Computed values

NiNbB2 (space group No. 62), (0 0 1) surface plane, film thickness 4.1 Å / DFT-PBEsol / surface energy γ 3.2 J m⁻²
ZrBaO3 (space group No. 167), (10-10) surface plane, film thickness 5.1 Å / rigid-ion Morse (force field) (remark: doubtful) / surface energy γ 2.0 J m⁻²
Zn3TiSc2 (space group No. 123), (1 1 0) surface plane, film thickness 9.1 Å / DFT-PBEsol / surface energy γ 1.6 J m⁻²
La2I5 (space group No. 11), (0 0 1) surface plane, film thickness 14.7 Å / optB88-vdW (remark: doubtful: it includes the strain energy of another functional's geometry) / surface energy γ 0.2 J m⁻²
Ga2Au2MgSr (space group No. 164), (10-10) surface plane, film thickness 11.6 Å / DFT-r2SCAN / surface energy γ 1.1 J m⁻²
AlNiNO (space group No. 129), (1 0 1) surface plane, film thickness 6.3 Å / DFT-HSE06 (remark: doubtful: it includes the strain energy of another functional's geometry) / surface energy γ 0.8 J m⁻²
ordered Mg0.2Hg0.4Zn0.4Te (space group No. 119), (1 0 0) surface plane, film thickness 4.5 Å / PBEsol+D3 (remark: doubtful: it includes the strain energy of another functional's geometry) / surface energy γ 0.4 J m⁻²
Hf3C2 (space group No. 166), (11-20) surface plane, film thickness 9.8 Å / DFT-HSE06 (remark: doubtful: it includes the strain energy of another functional's geometry) / surface energy γ 3.0 J m⁻²